Calculated properties

With GGA-PBEsol, we obtain for Ba3SrPt3 in R-3 a lowest optical phonon at the zone centre (negative if imaginary) of 42.09 cm⁻¹.

Calculations on Nb5Ir4Pd in P4/mmm with GGA-PBEsol yield a lowest optical phonon at the zone centre (negative if imaginary) of 48.65 cm⁻¹.

With PET-MAD-S 1.6 (machine-learned potential), we obtain for BaCuBi in P-6m2 a lowest optical phonon at the zone centre (negative if imaginary) of 81.25 cm⁻¹.

Calculations on Ag5Cu in Amm2 with MEAM (force field) yield a lowest optical phonon at the zone centre (negative if imaginary) of 62.79 cm⁻¹.

Calculations on Ta4C2SbAs in P-6m2 with SevenNet-0 (machine-learned potential) yield a lowest optical phonon at the zone centre (negative if imaginary) of 39.03 cm⁻¹.

Calculations on Ti2InAl in P4/mmm with GGA-PBEsol yield a lowest optical phonon at the zone centre (negative if imaginary) of 115.7 cm⁻¹.

With GGA-PBEsol, we obtain for ordered In0.8Ga0.2P in I-4m2 a lowest optical phonon at the zone centre (negative if imaginary) of 53.39 cm⁻¹.

With GGA-PBEsol, we obtain for La6GeTe3S2 in C2/m a lowest optical phonon at the zone centre (negative if imaginary) of 69.92 cm⁻¹.

Calculations on Al2PN in Cm with PET-MAD-S 1.6 (machine-learned potential) yield a lowest optical phonon at the zone centre (negative if imaginary) of 148.0 cm⁻¹.

Calculations on CaBi2F8 in I4/mmm with GGA-PBEsol yield a lowest optical phonon at the zone centre (negative if imaginary) of 63.28 cm⁻¹.

Calculations on ZrTiMo2C4 in C2/m with SevenNet-l3i5 (machine-learned potential) yield a lowest optical phonon at the zone centre (negative if imaginary) of 97.19 cm⁻¹.

Calculations on GaGe2Sb in I-42d with PET-OMat-S (machine-learned potential) yield a lowest optical phonon at the zone centre (negative if imaginary) of 55.59 cm⁻¹.

With GGA-PBEsol, we obtain for FeCo6Ni5 in Immm a lowest optical phonon at the zone centre (negative if imaginary) of 145.7 cm⁻¹.

With PET-OMat-S (machine-learned potential), we obtain for Mn2Zn5 in C2/c (remark: not the ground state) a lowest optical phonon at the zone centre (negative if imaginary) of 84.19 cm⁻¹.

With MACE-MPA-0 (machine-learned potential), we obtain for NbMnCoGa in F-43m a lowest optical phonon at the zone centre (negative if imaginary) of 204.2 cm⁻¹.

Calculations on La3BiSe2 in P-3m1 with SevenNet-l3i5 (machine-learned potential) yield a lowest optical phonon at the zone centre (negative if imaginary) of 64.08 cm⁻¹.

With GGA-PBEsol, we obtain for Mg3Au2Zn4 in C2/m a lowest optical phonon at the zone centre (negative if imaginary) of 59.23 cm⁻¹.

Calculations on MgHfSb in P4/nmm with DFT-LDA yield a lowest optical phonon at the zone centre (negative if imaginary) of 94.61 cm⁻¹.

With r²SCAN, we obtain for VMoFe2 in P4/mmm a lowest optical phonon at the zone centre (negative if imaginary) of 143.9 cm⁻¹.

Calculations on CdPSe2S in C2/m with rVV10 yield a lowest optical phonon at the zone centre (negative if imaginary) of 14.17 cm⁻¹.

Calculations on CaNi2In2 in I4/mmm with SevenNet-l3i5 (machine-learned potential) yield a lowest optical phonon at the zone centre (negative if imaginary) of 78.35 cm⁻¹.

With PET-OMAD-S (machine-learned potential), we obtain for HfPd2Cu in Pmmn a lowest optical phonon at the zone centre (negative if imaginary) of 89.49 cm⁻¹.

With GGA-PBEsol, we obtain for TiAl8 in I4/mmm a lowest optical phonon at the zone centre (negative if imaginary) of 131.7 cm⁻¹.

Calculations on BeTl2SiTe4 in I-42m with PET-OMat-S (machine-learned potential) yield a lowest optical phonon at the zone centre (negative if imaginary) of 11.28 cm⁻¹.

Calculations on Hf2CSb in R-3m with PET-MAD-S 1.6 (machine-learned potential) yield a lowest optical phonon at the zone centre (negative if imaginary) of 99.68 cm⁻¹.

With SevenNet-l3i5 (machine-learned potential), we obtain for La3Co3Bi in P63/m a lowest optical phonon at the zone centre (negative if imaginary) of 37.19 cm⁻¹.

Calculations on CuAlSSe in Cc with GGA-PBEsol yield a lowest optical phonon at the zone centre (negative if imaginary) of 70.43 cm⁻¹.

Calculations on Ti3Mo2Pt in Cmmm with GGA-PBEsol yield a lowest optical phonon at the zone centre (negative if imaginary) of 99.01 cm⁻¹.

With GGA-PBEsol, we obtain for RbGaSbH in P3m1 a lowest optical phonon at the zone centre (negative if imaginary) of 72.19 cm⁻¹.

With PET-OMat-S (machine-learned potential), we obtain for BaSn2Te3 in C2/c a lowest optical phonon at the zone centre (negative if imaginary) of 25.63 cm⁻¹.

Calculations on VMn2Co in Fm-3m with GGA-PBEsol (remark: doubtful) yield a lowest optical phonon at the zone centre (negative if imaginary) of 236.5 cm⁻¹.

Calculations on Mg5Sc3 in I4/mmm with MACE-MPA-0 (machine-learned potential) yield a lowest optical phonon at the zone centre (negative if imaginary) of 114.9 cm⁻¹.